Simulation summary

We ran r2SCAN+D3(BJ)-ATM on K4 Pd1 Pt1 S4 (#8) (remark: doubtful: it includes the strain energy of another functional's geometry) and found that its heat of formation is -1.14 eV atom⁻¹.

When Au7 Co1 (#225) is calculated with DFT-HSE06 (remark: not the ground state), the heat of formation is -0.02 eV atom⁻¹.

We ran DFT-r2SCAN on Cu2 In1 Mg4 (#166) and found that its heat of formation is -0.02 eV atom⁻¹.

When Ga1 Na1 O2 (#122) is calculated with r2SCAN+D3(BJ) (remark: doubtful: it includes the strain energy of another functional's geometry), the heat of formation is -2.02 eV atom⁻¹.

We ran DFT-r2SCAN on Ga3AlN3Sb (R3m) and found that its heat of formation is -0.15 eV atom⁻¹.

When Hg3SSeTe (Cm) is calculated with DFT (LDA) (remark: doubtful: it includes the strain energy of another functional's geometry), the heat of formation is -0.15 eV atom⁻¹.

When Hf1 S3 Se3 Zr2 (#156) is calculated with vdW-DF3-opt2, the heat of formation is -1.56 eV atom⁻¹.

When RbKH2 (R3m) is calculated with MS2, the heat of formation is -0.25 eV atom⁻¹.

We ran DFT-r2SCAN on pyrochlore Lu2Hf2O7 and found that its heat of formation is -3.77 eV atom⁻¹.

We ran mBEEF on Al7 Ge1 Sr2 (#115) and found that its heat of formation is -0.28 eV atom⁻¹.

We ran DFT (LDA) on O1 Sc6 (#162) (remark: doubtful: it includes the strain energy of another functional's geometry) and found that its heat of formation is -0.96 eV atom⁻¹.

We ran rSCAN on Ga1 Pd1 Ru1 Ti1 (#119) and found that its heat of formation is -0.69 eV atom⁻¹.

We ran DFT-HSE06 on Be2 Se1 Te3 Zn2 (#8) (remark: doubtful: it includes the strain energy of another functional's geometry) and found that its heat of formation is -0.61 eV atom⁻¹.

We ran PET-MAD-S 1.6 (machine-learned potential) on Ag2 Y1 Zr1 (#38) and found that its heat of formation is -0.12 eV atom⁻¹.

We ran MACE-MPA-0 (machine-learned potential) on Al1 Ga2 N1 P2 (#44) and found that its heat of formation is -0.51 eV atom⁻¹.

When Ge4 S1 Se4 Sn1 (#160) is calculated with DFT-HSE06, the heat of formation is -0.21 eV atom⁻¹.

We ran AM05 on SrNiAuZn2 (Cmcm) and found that its heat of formation is -0.29 eV atom⁻¹.

We ran HSE06+D3(BJ) on S1 Se2 Sn2 Te1 (#156) and found that its heat of formation is -0.37 eV atom⁻¹.

We ran DFT (LDA) on In4 P3 Sb1 (#25) and found that its heat of formation is -0.15 eV atom⁻¹.

We ran DFT (LDA) on Co1 Si1 (#194) and found that its heat of formation is -0.48 eV atom⁻¹. When Co1 Si1 (P213) is measured, the formation enthalpy is -100.42 kJ/mol, or -0.52039 eV/atom.

When Pt1 Ru5 (#189) is calculated with DFT-PBEsol, the heat of formation is 0.00 eV atom⁻¹.

When Cd3 S2 Te4 Zn3 (#8) is calculated with DFT-PBEsol, the heat of formation is -0.44 eV atom⁻¹.

When Ge1 Se2 Sr1 (#8) is calculated with PET-OMAD-S (machine-learned potential), the heat of formation is -1.12 eV atom⁻¹.

When Cr3 Si8 W1 (#21) is calculated with DFT-HSE06, the heat of formation is -0.04 eV atom⁻¹.